## short-circuited TiN(111)/Hf0.5Zr0.5O2(001)/TiN(111) capacitor with a polar Pca2_1 film and Ti-terminated electrodes, 8 cation planes thick, ordered alloy, rock-salt TiN strained to fit the film, abrupt single-domain model, polarization counted from cubic fluorite, with 1/2 O removed and 1/2 F added for each outermost cation at its top interface, polarized toward the top interface, at the interface that the polarization points toward
r2SCAN+rVV10 results
remark: not checked against measurements; the film reconstructed here
surface density of contacts between the film's O and the electrode's Ti: 11.4 per nm²
closest O(film)···Ti(electrode) contact: 2.06 Å
mean contact distance d(O_film–Ti_electrode): 2.15 Å
surface density of contacts between the film's F and the electrode's Ti: 3.8 per nm²
closest F(film)···Ti(electrode) contact: 2.11 Å
mean contact distance d(F_film–Ti_electrode): 2.19 Å